Simulation summary

TiPdO₄(100) (space group I4̄m2); r2SCAN meta-GGA; surface energy: 0.90 J/m²
CoBr₂(012) (space group Pna2₁); r2SCAN meta-GGA (remark: perhaps lowered by a distortion); surface energy: 0.28 J/m²
MoZrO₅(111̄) (space group C2/c); r2SCAN meta-GGA; surface energy: 0.57 J/m²
VSiO₃(010) (space group C2/c); r2SCAN+U; surface energy: 1.35 J/m²